First-principles data

crystal; symmetry; method; result
monoclinic GaAlO3; C2/m; Boltzmann equation in the hybrid HSE06; "coherence fraction κC/κL at 300 K (HSE06, BTE) 1.12 %; max/min LTC anisotropy at 300 K (DFT-HSE06 + BTE) 1.86; phonon thermal conductivity κph in the direction where it is lowest, from the Boltzmann equation with HSE06 at 300 K 18.98 W/(m·K); HSE06-BTE average phonon linewidth normalized by frequency at 300 K 0.95 %; Tr(κph)/3 at 300 K at the HSE06 level 25.6 W/(m·K)"
Mg3V2O8 (magnesium orthovanadate); R-3m; Boltzmann equation in the hybrid HSE06; "coherence fraction κC/κL at 300 K (HSE06, BTE) 7.14 %; max/min LTC anisotropy at 300 K (DFT-HSE06 + BTE) 1.29; phonon thermal conductivity κph in the direction where it is lowest, from the Boltzmann equation with HSE06 at 300 K 6.52 W/(m·K); HSE06-BTE average phonon linewidth normalized by frequency at 300 K 1.88 %; Tr(κph)/3 at 300 K at the HSE06 level 7.14 W/(m·K)"
LaBaTlSi3O9; Cc; Boltzmann equation in the hybrid HSE06; "coherence fraction κC/κL at 300 K (HSE06, BTE) 35.04 %; max/min LTC anisotropy at 300 K (DFT-HSE06 + BTE) 1.36; phonon thermal conductivity κph in the direction where it is lowest, from the Boltzmann equation with HSE06 at 300 K 0.67 W/(m·K); mode-averaged phonon linewidth normalized by frequency at 300 K with the HSE06 hybrid functional 3.8 %; orientationally averaged κph at T = 300 K from the BTE with HSE06 force constants 0.75 W/(m·K)"
BaPbAl4O8; P21; Boltzmann equation in the hybrid HSE06; "coherence fraction κC/κL at 300 K (HSE06, BTE) 36.00 %; max/min LTC anisotropy at 300 K (DFT-HSE06 + BTE) 1.28; phonon thermal conductivity κph in the direction where it is lowest, from the Boltzmann equation with HSE06 at 300 K 1.50 W/(m·K); mode-averaged phonon linewidth normalized by frequency at 300 K with the HSE06 hybrid functional 3.3 %; orientationally averaged κph at T = 300 K from the BTE with HSE06 force constants 1.67 W/(m·K)"